{"compound": "B2 AuZn", "space_group": "Pm-3m", "method": "PBEsol", "DOS near E_F (about ±0.2 eV) [states/eV per atom]": 0.233, "mean carrier speed at the Fermi energy [10⁵ m/s]": 15.22}
{"compound": "Mg2Cu3S4Te", "space_group": "R3m, #160", "system": "[0001] axis strained uniaxially by -1.5%", "method": "rVV10", "DOS near E_F (about ±0.2 eV) [states/eV per atom]": 0.687}
{"compound": "TaCoGe", "space_group": "P4/nmm, #129", "system": "constrained to the ZrCoGe lattice", "method": "r2SCAN", "DOS near E_F (about ±0.2 eV) [states/eV per atom]": 0.449}
{"compound": "Hf3C2O", "space_group": "P-3m1, #164", "method": "r2SCAN", "DOS near E_F (about ±0.2 eV) [states/eV per atom]": 0.247}
{"compound": "TiRuCoP2", "space_group": "I-4m2", "system": "on the lattice of ScRuCoP2", "method": "PBEsol", "DOS near E_F (about ±0.2 eV) [states/eV per atom]": 0.627, "orientationally averaged unscreened plasma frequency [eV]": 3.915, "intraband plasma energy for polarisation parallel to the basal plane [eV]": 3.367, "Drude ħω_p (c-axis component) [eV]": 4.827, "ρ × λ (directional average) [10⁻¹⁶ Ω m²]": 12.53, "resistivity–mean free path product in the basal plane [10⁻¹⁶ Ω m²]": 15.77}
{"compound": "ZrVBi", "space_group": "I4/mmm", "method": "HSE12s", "DOS near E_F (about ±0.2 eV) [states/eV per atom]": 0.265, "near-E_F spin polarization [%]": -26.25, "largest local spin magnetic moment μ_spin [Bohr magnetons]": 1.322}
{"compound": "Pt3Ni2Au", "space_group": "P4/mmm, #123", "system": "at 2.5 gigapascals", "method": "r2SCAN", "DOS near E_F (about ±0.2 eV) [states/eV per atom]": 0.827, "near-E_F spin polarization [%]": -58.68, "largest local spin magnetic moment μ_spin [Bohr magnetons]": 1.015}
{"compound": "Mg2La3Ag", "space_group": "P4/mmm", "method": "HSE06", "DOS near E_F (about ±0.2 eV) [states/eV per atom]": 0.782}
{"compound": "Pb5C3Ge2", "space_group": "I-4m2", "method": "HSE06", "remark": "doubtful", "DOS near E_F (about ±0.2 eV) [states/eV per atom]": 0.123}
{"compound": "AlB3As4", "space_group": "R3m, #160", "system": "at 16 gigapascals", "method": "LDA", "DOS near E_F (about ±0.2 eV) [states/eV per atom]": 0.143}
{"compound": "Y2ScGa6", "space_group": "P6/mmm, #191", "method": "optB88-vdW", "DOS near E_F (about ±0.2 eV) [states/eV per atom]": 0.500}
{"compound": "Sc2PtCuAl4", "space_group": "Amm2, #38", "method": "PBEsol", "DOS near E_F (about ±0.2 eV) [states/eV per atom]": 0.301, "Hill-averaged shear modulus G_H [GPa]": 68.97, "VRH-averaged elastic modulus E [GPa]": 172.4, "VRH Poisson's ratio": 0.250, "aggregate compressional wave velocity V_P [km s⁻¹]": 6.012, "transverse wave speed c_T in a polycrystalline solid [km s⁻¹]": 3.470}
{"compound": "BaRu2C2", "space_group": "I4/mmm, #139", "system": "constrained to the BaFe2C2 lattice", "method": "BLYP", "DOS near E_F (about ±0.2 eV) [states/eV per atom]": 0.736}
{"compound": "Hf3Te", "space_group": "Pm-3n, #223", "method": "LDA", "DOS near E_F (about ±0.2 eV) [states/eV per atom]": 1.142}
{"compound": "Y2PtAg", "space_group": "Amm2, #38", "method": "LDA", "DOS near E_F (about ±0.2 eV) [states/eV per atom]": 0.646, "mean carrier speed at the Fermi energy [10⁵ m/s]": 4.245}
{"compound": "Zn4SnSe5", "space_group": "I4/mmm", "method": "r2SCAN", "DOS near E_F (about ±0.2 eV) [states/eV per atom]": 0.190}
{"compound": "Rb2Cd2H4ClF", "space_group": "I4/mmm", "method": "PBEsol", "DOS near E_F (about ±0.2 eV) [states/eV per atom]": 0.073}
{"compound": "LaLu2Ga2", "space_group": "I4/mmm, #139", "method": "LDA", "DOS near E_F (about ±0.2 eV) [states/eV per atom]": 0.725}
{"compound": "Ti4WGa3", "space_group": "P4/mmm", "method": "PBEsol", "DOS near E_F (about ±0.2 eV) [states/eV per atom]": 0.697, "C11 [GPa]": 164.7, "C12 [GPa]": 167.1, "C13 [GPa]": 113.8, "C33 [GPa]": 204.6, "C44 [GPa]": 84.40}
{"compound": "TiZn2Si", "space_group": "P4/mmm, #123", "method": "r2SCAN", "DOS near E_F (about ±0.2 eV) [states/eV per atom]": 0.275, "mean carrier speed at the Fermi energy [10⁵ m/s]": 6.611, "orientationally averaged unscreened plasma frequency [eV]": 5.178, "intraband plasma energy for polarisation parallel to the basal plane [eV]": 5.510, "Drude ħω_p (c-axis component) [eV]": 4.439, "ρ × λ (directional average) [10⁻¹⁶ Ω m²]": 14.81}
{"compound": "NiSnSb", "space_group": "R-3m, #166", "method": "HSE06", "DOS near E_F (about ±0.2 eV) [states/eV per atom]": 0.413}
{"compound": "Al2In", "space_group": "Pmmn, #59", "method": "r2SCAN+rVV10", "DOS near E_F (about ±0.2 eV) [states/eV per atom]": 0.431}
{"compound": "Ti3SnC", "space_group": "Pm-3m, #221", "method": "SG4", "DOS near E_F (about ±0.2 eV) [states/eV per atom]": 1.128, "Hill-averaged shear modulus G_H [GPa]": 44.15, "VRH-averaged elastic modulus E [GPa]": 121.4, "C11 [GPa]": 217.8, "C12 [GPa]": 133.6, "C44 [GPa]": 45.59}
{"compound": "vanadium disulfide", "space_group": "P6_3mc, #186", "method": "TM", "DOS near E_F (about ±0.2 eV) [states/eV per atom]": 0.406, "near-E_F spin polarization [%]": 5.92, "largest local spin magnetic moment μ_spin [Bohr magnetons]": 0.859}